| Compound | Case | Method | Remark | log10 of the relative uptake rate on Co(0001) versus SiO2 at 250 °C | log10 of the relative uptake rate on Co(0001) versus SiO2 at 350 °C |
|---|---|---|---|---|---|
| pristine Co(0001) compared to a-SiO2 with a surface OH density of 4.1 per nm² | initial uptake of (ethylcyclopentadienyl)(pyrrolyl)ruthenium with no inhibitor, under 10 Pa of precursor | transition-state theory on r2SCAN+rVV10 (no better than guessing on published processes) | this method missed its lab check on sticking probabilities; first steps on ideal surfaces, not a film's selectivity; one patch of a glass that a learned potential made; the slab has a lower form; this approach missed its lab check on selectivity; uptake on Co(0001) may be too high; uptake on SiO2 is rough | 5.8 | 4.9 |